Simulation summary

r2SCAN on HSE06 geometries gives a substitutional Sb impurity at the Zn site in zincite (ZnO) (charge +2, spin 1/2, about C3v symmetry, nucleus: Zn with 4 O at 1.93 to 2.08 Å, 3.35 Å from the atom with the most spin, mean of 6 alike) (remark: this charge is never the stable one; the isotropic part lacks core polarization) an isotropic part of the zinc-67 hyperfine coupling of 1.97 MHz and a Zn-67 anisotropic HFCC A_dip (A∥ = A_iso + 2A_dip) of 0.40 MHz.

PBEsol on HSE06 geometries predicts that Li on Zn's site next to Si on Ga's site in InGaZnO4 [P2/m] (Ga and Zn ordered in rows, charge +1, spin 1/2, about C1 symmetry, nucleus: Zn with 4 O at 1.97 to 2.03 Å, 2.03 Å from the atom with the most spin) (remark: the isotropic part lacks core polarization) has an isotropic part of the zinc-67 hyperfine coupling of -13.9 MHz and a Zn-67 anisotropic HFCC A_dip (A∥ = A_iso + 2A_dip) of -1.66 MHz.